First-principles data

With HSE06, we obtain for intermetallic Ta4FeRh (P4/mcc, #124) (remark: doubtful: it includes the strain energy of another functional's geometry) a formation energy of -0.07 eV/atom.

With HSE06, we obtain for Cs4Pb2Cl4IBr3 (Amm2) a formation energy of -1.66 eV/atom.

With LDA, we obtain for PdPtSe2O6 (P-1) (remark: doubtful: it includes the strain energy of another functional's geometry) a formation energy of -0.80 eV/atom.

Calculations on intermetallic MnCo4 (I4/m, #87) with HSE06 (remark: doubtful: it includes the strain energy of another functional's geometry) yield a formation energy of -0.14 eV/atom.

With r²SCAN, we obtain for CaIn2TeS3 (C2) a formation energy of -1.04 eV/atom.

Calculations on Ge3C (Imm2, #44) with r²SCAN yield a formation energy of 0.42 eV/atom.

With rMS-RPBEl, we obtain for ZrW2 (P63/mmc) (remark: doubtful: it includes the strain energy of another functional's geometry) a formation energy of -0.12 eV/atom.

With r²SCAN, we obtain for barium mercury phosphide (Ba3Hg2P4) (C2/m, #12) a formation energy of -0.87 eV/atom.